Computed values

formula & space group & system & theory & remark & result \\
\hline
hcp copper & P63/mmc, hexagonal & - & HSE03 & - & density of electronic states g(E) within roughly 0.2 eV on either side of the Fermi level 0.251 states/eV per atom; average Fermi velocity 12.76 10⁵ m/s \\
ZnCoSe2 & P-4m2, tetragonal & - & rVV10 & not the ground state & bulk modulus 26 GPa \\
Zn3Bi2S2Cl8 & C2/m, monoclinic & - & r2SCAN+D4 & - & harmonic average of the effective mass of holes over crystal directions 1.557 m0 \\
MnFeSn & Pnma, orthorhombic & - & PBEsol & - & a 5.281 angstrom; length of lattice vector b 4.161 angstrom; unit-cell parameter c 7.915 angstrom; mass density 8.764 g/cm3; ⟨d_NN⟩ 2.581 angstrom; shortest Mn–X distance (X in the first shell) 2.576 angstrom \\
BaTl2Se2O8 & R-3m, rhombohedral & - & SevenNet-0 (machine-learned potential) & - & elastic tensor component C44 4.65 GPa; Poisson's ratio (Voigt–Reuss–Hill average) 0.400; v_L (polycrystal) 1.664 km/s; aggregate shear-wave velocity V_S 0.678 km/s; θ_D^el 86.45 K \\
TiRuNi3In3 & Amm2, orthorhombic & - & PBEsol & - & heat of formation -0.2 eV atom⁻¹ \\
Ti2WMoCo8 & P3m1, trigonal & +3.6% shear strain between [0001] and [1-100] & PBEsol & - & density of electronic states g(E) within roughly 0.4 eV on either side of the Fermi level 1.429 states/eV per atom; spin polarization near E_F -11.60 %; largest atomic spin magnetic moment 0.765 μ_B; strain energy per atom 4.193 meV atom⁻¹; shearing stress 3.103 GPa \\
ordered Ti1.5Hf1.5V & Immm, orthorhombic & at 4 GPa & PBEsol & - & density of electronic states g(E) within roughly 0.2 eV on either side of the Fermi level 1.733 states/eV per atom \\
InGa4NAs4 & R3m, rhombohedral & - & PBEsol & - & volume 21 Å³ per atom \\
CaFeSn & P4/nmm, tetragonal & - & PBEsol+SOC & - & density of electronic states g(E) within roughly 0.2 eV on either side of the Fermi level 0.798 states/eV per atom; largest atomic spin magnetic moment 2.421 μ_B; largest single-atom μ_orb (magnitude) 0.107 μ_B \\
Cu5In2 & Cccm, orthorhombic & - & r2SCAN & - & density of electronic states g(E) within roughly 0.4 eV on either side of the Fermi level 0.304 states/eV per atom \\
Sr2BO3Br & P321, trigonal & - & AM05 & - & heat of formation -2.7 eV atom⁻¹ \\